Within B2GP-PLYP-D3(BJ)//ωB97X-D3(BJ), the gas-phase dissociative electron attachment e⁻ + MoCpH(CO) → MoH(CO) + Cp⁻ (remark: not checked against measurements) is found to have an E_th (thermochemical, 0 K) of 2.61 eV.
Within B2GP-PLYP-D3(BJ)//ωB97X-D3(BJ), the gas-phase dissociative electron attachment e⁻ + CH2NMe2 → MeN=CH2 + CH3⁻ (parent molecule: dimethylaminomethyl radical) (remark: not checked against measurements) is found to have an E_th (thermochemical, 0 K) of 0.85 eV.
Within r²SCAN, an O atom (neighbours Ga at 1.84 Å (which has 4 O), Ga at 2.05 Å (5 O), Zn at 2.07 Å (5 O), In at 2.30 Å (4 O); 2.94 Å from the defect) at interstitial H (charge -1; as H on metal; nearest metals In at 1.7 Å, Ga at 2.9 Å, In at 3.0 Å, In at 3.4 Å and In at 3.4 Å) in amorphous mixed oxide of indium, gallium and zinc in the atomic proportions 3:1:2 (remark: not checked against measurements; a learned potential made the glass; usually not the lowest form at this charge; without the cell's charged background, about 0.2 eV higher per unit of positive charge; with the core hole its sign may differ) is found to have an O 1s BE shift (initial state only) vs. mean O BE of the defect-free film of -0.01 eV and an initial-state O 1s core-level shift (CLS) from the same atom's binding energy in the pristine structure of -0.41 eV.
The etch step (*Si)3Si(OH) + H2O(g) → (*Si)2Si(OH)2 + *SiH (H2O breaking the Si-Si back bond) on Si(111), with one H on each top Si atom (1.15 nm² cell) was studied in HSE06-D3(BJ)//r²SCAN+rVV10 (remark: its k-points omit Γ, so the gap may be too wide), where its computed band gap of the thin slab before the reaction step, including surface states equals 1.84 eV, its vacuum-aligned HOMO level of the starting slab equals -5.22 eV, its position of the slab's lowest empty level prior to reaction, with the vacuum level set to zero equals -3.38 eV, its computed band gap of the thin slab at the transition state, including surface states equals 1.58 eV and its computed energy gap E_g of the thin slab with its surface states after reaction, before product desorption equals 1.91 eV.
Within optB88-vdW//rev-vdW-DF2, Ti(CH3CH(CH3)O)2(NH) adsorbed on N/Ti-terminated TiN(100) (remark: the same calculation in rev-vdW-DF2 missed its lab check) is found to have a formation energy (reference states: Ti(s), CH₄(g), H₂O(g), NH₃(g), H₂(g)) of -0.92 eV.
Within ωB97M-V with measured sublimation enthalpies, the reaction Rh(Me-amd)(CO)2(g) + NH3(g) → Rh(s) + 3 HCN(g) + 2 CO(g) + 5/2 H2(g) + CH4(g) (Me-amd: N,N'-dimethylacetamidinate) (remark: this method missed its lab check) is found to have a ΔH_r at 298 K of 3.74 eV.
cyclo[C(CHCH2)CHCHCHCH] adsorbed on Al/Co-terminated CoAl(110) was studied in RPBE//rev-vdW-DF2 (remark: the same calculation in rev-vdW-DF2 missed its lab check), where its formation energy relative to CH₄(g) and H₂(g) equals 8.57 eV.
Within HSE, a-In-Ga-Zn-O (In:Ga:Zn = 2:3:1) containing an H_i defect (mean over 8 sites with 1 In + 1 Ga around the site) (remark: a learned potential made the glass; not checked against measurements; in r2SCAN it would probably ionise first at some sites) is found to have a lowest saddle-point energy relative to the initial site for one H hop between metals, q = -1 of 1.01 eV.
A Ga atom (with a share of the trapped electrons; neighbours O at 1.85, 1.90 and 1.94 Å; nearest metal Ga at 2.54 Å; 1.61 Å from the defect) at an O vacancy (charge 0; the missing O was bonded to 1 In and 2 Ga; nearest metals Ga at 1.6 Å, Ga at 1.6 Å, In at 2.7 Å, Ga at 3.2 Å and Zn at 3.3 Å) in amorphous In-Ga-Zn oxide (In:Ga:Zn = 2:1:2) was studied in LAK ΔSCF on r²SCAN geometries (remark: not checked against measurements; a learned potential made the glass), where its Ga 2p core-level binding energy shift relative to the Ga average in the defect-free film equals -0.28 eV.
Randomly placed interstitial O atoms in Al3Nb in I4/mmm (D022 structure, 3.1 per 100 lattice sites, atoms at rest, averaged over directions) was studied in LDA + Kubo-Greenwood on PBEsol geometries (remark: not checked against measurements; over 15% unsure, as the sampled cells differ; the extrapolation to zero broadening is over 20% unsure; the cells have too few levels near the Fermi level for a sure extrapolation; may be somewhat high, as the method gives the perfect crystal a resistivity too; the host has few or slow carriers, so it may be off severalfold), where its residual resistivity ρ_0 equals 224 μΩ cm and its residual electrical resistivity normalized by defect concentration equals 72 μΩ cm per % of sites.
Within GGA-PBEsol, Ru-vacancy-assisted migration of Ru-site Ni in hcp ruthenium (path: the lowest for long-range travel) (remark: a rival form or path lies close; this method missed its lab check) is found to have a lowest eigenvalue of the saddle-point elastic dipole tensor relative to the orientation-averaged ground state (positive for lattice expansion) of -0.7 eV, an intermediate principal value of the saddle-point elastic dipole tensor relative to the orientation-averaged ground state (positive = expansive) of 0.1 eV and a maximum eigenvalue of the elastic dipole difference P_saddle − ⟨P_gs⟩, with ⟨ ⟩ the average over orientations (positive = expansive) of 11.6 eV.
Within DD-PBE0, Cl interstitial in an amorphous In-Zn mixed oxide (In:Zn = 1:3 by moles of metal) (at a site where it rests at charge -1 as a chloride ion, with Cl bonded to Zn at 2.42 Å, Zn at 2.48 Å, Zn at 2.49 Å, Zn at 2.65 Å, Fermi level at the conduction band minimum, against ½Cl2) (remark: a learned potential made the glass; not checked against measurements; one site in one model) is found to have an E_form, charge state -1 of -0.45 eV.
Within PBEsol on r²SCAN geometries, O-site Se at an IDB* on the (101̄0) plane in ZnO (zinc oxide) in P6₃mc (charge 0) (remark: not checked against measurements) is found to have a ΔE_seg (site adjacent to the fault plane, nearest position, negative = segregation favored) of 0.047 eV and a segregation energy at the lowest-energy site near the fault (negative = bound) of -0.011 eV.
Within HSE, a Mg–As defect pair (Mg(Si)–As(Si)) in low quartz (silica) (charge 0, spin 1/2, about C1 symmetry, nucleus: As with 4 O at 1.62 to 1.70 Å, part of the defect, 4.19 Å from the atom with the most spin) (remark: HSE06, which gave the structure, may spread the hole too far; the isotropic part lacks core polarization; in a test radical the isotropic part was over 25% off the all-electron value) is found to have a smallest-magnitude principal value of the ⁷⁵As hyperfine tensor of -2.03 MHz, a ⁷⁵As hyperfine principal component A_2 (ordered by magnitude) of -2.36 MHz and a principal HFCC A(⁷⁵As), greatest in magnitude of -2.41 MHz.
An O atom (bonded to 1 Ga and 3 Zn at 1.88 to 2.04 Å) in amorphous ternary oxide containing gallium and zinc in a mole ratio of 1 to 5 (defect-free, quenched sample 1) was studied in HSE06 on r²SCAN geometries (remark: such values missed their lab check; a learned potential made the glass), where its ¹⁷O C_Q equals 3.13 MHz.
Within RPBE//rev-vdW-DF2, Ta(NH₃)Br* → Ta(NH₂)Br* + H* on the N-terminated ε-TaN(101̄1) surface (remark: this method puts whole depositions too far uphill) is found to have a reaction energy at infinite separation of the adsorbed species of -1.38 eV.
CO₂(a) → CO(a) + O(a) on the Ir(111) facet was studied in RPBE//rev-vdW-DF2, where its TS energy vs. gas-phase reactant equals 1.09 eV.
Within PBEsol ΔSCF on r²SCAN+rVV10 geometries, a surface Mo atom (bonded to 10 Mo, and to S of the adsorbate; level with the adsorbate-free surface's top heavy atom) beside intact adsorbed thiophene on pristine Mo(110) (coverage 0.89 per nm²) (remark: its lab check passed, but had no case like this; at best metastable, as a reacted form is lower) is found to have a Mo 3d5/2 BE (vs. E_F, one-point calibration to experiment) of 227.72 eV and a Mo 3d5/2 chemical shift referenced to the substrate's own Mo 3d5/2 line of -0.18 eV.
the gas-phase reaction SiHMe(OEt)2 → SiH(OEt)2 + Me was studied in PBE0-D3(BJ), where its BDE at 298 K equals 383.9 kJ mol⁻¹ and its entropy of reaction, ΔS_rxn (T = 298 K, P = 1 bar) equals 171 J/(mol K).
Se-substitutional Cu in freestanding ML 2H-MoSe₂ was studied in r²SCAN+rVV10, where its favored charge state with the Fermi energy at the gap centre equals 0.00 e.
Within ωB97M-V//ωB97X-D3(BJ), the gas-phase dissociative ionization e⁻ + Hf(NEt2)2 → Hf(NEt2)⁺ + NEt2 + 2 e⁻ (remark: not checked against measurements) is found to have an E_th (thermochemical, 0 K) of 9.48 eV.
Within ωB97X-D3(BJ), the post-reactive complex for AlH(CH₃)₂ + BCl₃ → AlH(CH₃)Cl + BCl₂CH₃ (ligand exchange, gas phase) (singlet) is found to have a distance between the Al and C atoms whose bond is broken in the reaction of 3.62 angstrom, an Al-C Mayer bond order (bond broken by the reaction) of 0.00, a distance between the B and Cl atoms whose bond is broken in the reaction of 3.81 angstrom, a B-Cl Mayer bond order (bond broken by the reaction) of 0.00, an aluminum–chlorine distance for the bond that the reaction forms of 2.09 angstrom and an aluminum-chlorine bond order from Mayer analysis for the bond that the reaction forms of 1.19.
Within r²SCAN-D4/SMD//B3LYP-D4, H₃PO₄-assisted hydrolysis of the Si–O bond in the SiO₂ cluster model Si(OSiH₃)₂(OCH₃)-OSiH₃ in aqueous solution (3 further explicit waters, etchant at 1 mol/L, an alternative to the lowest path found, associative path) (remark: this method missed its lab check) is found to have a Δ‡G at 25 °C (greatest increase from the reactants or any preceding local minimum) of 111.8 kJ mol⁻¹.
Within LAK on r²SCAN geometries, an O atom (bonded to 3 In at 2.12 to 2.26 Å) in amorphous In2O3 (defect-free, quenched sample 3) (remark: such values missed their lab check; a learned potential made the glass; the sign means little, as η is near 1) is found to have a ¹⁷O C_Q of -1.55 MHz.
Within r²SCAN, a N–H defect pair (Nᵢ–Hᵢ) in wurtzite gallium nitride in P6₃mc (charge +1, C1 symmetry, local vibrational mode: the 7th highest of 7, in a phonon gap) is found to have a modal KE fraction (nearby Ga, lower value of 2) of 0.02 and a polar angle θ of the displacement relative to c (defect N) of 77 degrees.
Within B2GP-PLYP-D3(BJ)//ωB97X-D3(BJ), the gas-phase dissociative ionization e⁻ + RuCl2(CO)4 → RuCl(CO)4⁺ + Cl + 2 e⁻ (remark: not checked against measurements) is found to have an E_th (thermochemical, 0 K) of 10.73 eV.
TaB₂ (tantalum diboride) in P6/mmm was studied in r²SCAN, where its average Bader atomic charge, Ta equals 1.48 e and its average Bader atomic charge, B equals -0.74 e.
A Ga atom (bonded to 4 O at 1.85 to 1.92 Å) (the lower in coupling of 2 such) in amorphous mixed oxide of indium, gallium and zinc in the atomic proportions 4:2:3 (defect-free, quenched sample 2) was studied in LAK on r²SCAN geometries (remark: such values missed their lab check; a learned potential made the glass), where its ⁷¹Ga NMR quadrupolar coupling parameter C_Q equals -20.9 MHz.
AlY₂Ge₃ in Pnma (r2SCAN structure, axes b < a < c) was studied in HSE, where its ρλ along the a axis at constant λ equals 15.8 ×10⁻¹⁶ Ω m², its b-axis ρ₀λ figure of merit in the constant-mean-free-path approximation equals 42.9 ×10⁻¹⁶ Ω m², its ρλ along the c axis at constant λ equals 55.6 ×10⁻¹⁶ Ω m² and its ρλ (constant λ, from direction-averaged σ) equals 28.7 ×10⁻¹⁶ Ω m².
the dissociation of adsorbed SiCl₂CH₃ into adsorbed CH₃ and SiCl₂ on the Si-terminated TaSi₂(101̄2) surface was studied in rev-vdW-DF2 (remark: not checked against measurements), where its reaction energy at infinite separation of the adsorbed species equals 0.09 eV.
Within r²SCAN-D4//PBE0-D3(BJ), the gas-phase reaction Bi(OiPr)3 → Bi(OH)(OiPr)2 + propene (remark: not checked against measurements) is found to have a reaction enthalpy change, ΔH_rxn (298 K) of 64.0 kJ mol⁻¹.
Within r²SCAN, a H–F defect pair (Hᵢ–F(O)) in monoclinic hafnium oxide (charge -2, on the O site with 4 Hf at 2.14 to 2.25 Å) is found to have a Bader partial charge q on one oxygen atom lying 3.4 Å from the defect center of -1.29 e, a Bader partial charge q on one oxygen atom lying 3.6 Å from the defect center of -1.28 e and a Bader partial charge q on one hafnium atom lying 4.7 Å from the defect center of 2.61 e.